Simulation summary

PBE run on orthorhombic TiNbO4 in Cmmm, (010)-oriented surface, 10.2 Å film finished: mean nearest-neighbour distance = 1.949 Å, height difference between the highest and lowest nuclei in the film = 9.412 Å, separation of the closest pair of atoms = 1.838 Å
r2SCAN+D3(BJ) run on 1T-titanium diselenide, free-standing 2D crystal, 4 layers finished: cleavage energy E_cl = 0.43 J m⁻²
PBEsol run on Hg2Zn3S5, (11-20) surface slab, about 8 Å thick (on the ordered crystal's own axes), with Te for the outermost S finished: EA = 4.02 eV
r²SCAN run on CuPt-ordered Ga2PAs, (11-20)-oriented surface, 7.8 Å film finished: VBM depth below vacuum = 5.40 eV